Simulation summary

compound; space group; theory; shear modulus [GPa]; Young's modulus [GPa]; observed
Ba2CeNbN4; P4/nmm; r²SCAN; 38; 100; -
Hf₂N₂Te; P2₁/m, no. 11; r²SCAN; 32; 86; -
B-Ta2O5; C2/c; GGA-PBEsol; 72; 183; Ta2O5 (phase not stated): shear modulus 58 GPa (effective C44 of textured sputtered film, surface acoustic waves), Young's modulus 119 GPa (film, e-beam deposited on Co-Cr substrate)
LaAlS₃; Pna2₁, no. 33; r2SCAN+rVV10; 28; 73; -
Na₂MgSnSi₄O₁₂; C2, no. 5; r²SCAN; 68; 169; -
Sr₈Hf₃Ge₅O₂₄; I4₁/a, no. 88; r²SCAN; 50; 131; -
Cs₂Ca₆Au₂PbSb₃; P4mm, no. 99; r2SCAN+rVV10; 14; 35; -
LiY₇Ni₇TiF₄₀; P1, no. 1; r2SCAN+U; 34; 90; -
CrPt₄Ga₂; P1̄, no. 2; r²SCAN; 40; 112; -
V₂CN; P6₃/mmc, no. 194; r²SCAN; 206; 512; -
KY₂ThSb₂Te₂; P6₃/mmc, no. 194; r2SCAN+rVV10; 26; 66; -
Tl₂YSb₄O₁₂Cl; P3̄1c, no. 163; r2SCAN+rVV10; 30; 74; -
VReCo₂B₂; Pmn2₁, no. 31; r²SCAN; 194; 488; -
Lu₆Zr₂₁C₂₆; Fm3̄m, no. 225; r²SCAN; 147; 356; -
TiMnGe; P6̄2m, no. 189; r²SCAN; 76; 186; -
PtCu₈; P1̄, no. 2; r²SCAN; 55; 149; -
KCa₄Hg₂GaC₁₆; P3̄m1, no. 164; r2SCAN+rVV10; 59; 144; -
Nd₃BeAlSe₃S₄; P6₃mc, no. 186; r²SCAN; 31; 79; -
anilite Cu₇S₄; -; r²SCAN; 18; 52; -
In₈W₇Se₁₅S₇; R3, no. 146; r²SCAN; 14; 36; -
Zr₄W₅Mo₃; R3̄m, no. 166; r²SCAN; 80; 213; -
Hf₃Ni₃Sb₄; I4̄3d, no. 220; r2SCAN+rVV10; 75; 190; -
Y₁₁W₁₂SbO₄₈; Cm, no. 8; r2SCAN+U; 82; 215; -
BaLaCuO₂(BO₃); P4bm, no. 100; r²SCAN; 60; 154; -
Y2Sc2Zr3Ta4C8; C2/m; r²SCAN; 99; 239; -
Gd₂UO₆; P3̄m1, no. 164; r²SCAN; 76; 200; -
Sm₄Ru₇Ge₆; Im3̄m, no. 229; r²SCAN; 80; 202; -
CsSc₃Zr₄N₈; R3̄m, no. 166; r2SCAN+rVV10; 117; 291; -
ScAg₃; I4/mmm, no. 139; r²SCAN; 38; 101; -
Ba3IF5; P4/nmm; r²SCAN; 18; 45; -
Hf₂Hg; P6₃/mmc, no. 194; r²SCAN; 26.2; 72.6; -
MnFeGe; Pnma, no. 62; r²SCAN; 64; 166; -